Calculated properties

compound  system  functional  remark  result
a 6-atom Au cluster on bare RuO2(110)  lowest heaped or upright form  PBEsol  the slab's magnetism may be an artefact  shortest Au-Au distance in the cluster 2.62 Å; distance to the nearest surface O atom 2.05 Å; Q_Bader of the cluster 0.86 e; total Hirshfeld spin moment of the cluster 0.0 μB; cluster–support adhesion energy, E_adh (gas-phase cluster fixed in the adsorbed geometry as reference, positive for binding) 6.23 eV
cluster of 6 Au atoms on a single layer of 1T-PtSe2  lowest flat-lying form  r2SCAN+rVV10  the flat form isn't level  shortest Au-Au distance in the cluster 2.65 Å; distance to the nearest surface Se atom 2.55 Å; Q_Bader of the cluster -0.16 e; total Hirshfeld spin moment of the cluster 0.0 μB; cluster–support adhesion energy, E_adh (gas-phase cluster fixed in the adsorbed geometry as reference, positive for binding) 3.19 eV
3-atom Au cluster on hydroxylated monoclinic HfO2(-111), with 2.3 terminal OH and 2.3 bridging OH per nm²  lowest flat-lying form  r2SCAN+rVV10  -  shortest Au-Au distance in the cluster 2.52 Å; distance to the nearest surface O atom 2.18 Å; Q_Bader of the cluster -0.11 e; total Hirshfeld spin moment of the cluster 0.8 μB; cluster–support adhesion energy, E_adh (gas-phase cluster fixed in the adsorbed geometry as reference, positive for binding) 3.15 eV
Au_3 cluster on 1L-MoTe2  lowest heaped or upright form  r2SCAN+rVV10  -  shortest Au-Au distance in the cluster 2.54 Å; distance to the nearest surface Te atom 2.58 Å; Q_Bader of the cluster -0.39 e; total Hirshfeld spin moment of the cluster 0.5 μB; cluster–support adhesion energy, E_adh (gas-phase cluster fixed in the adsorbed geometry as reference, positive for binding) 2.71 eV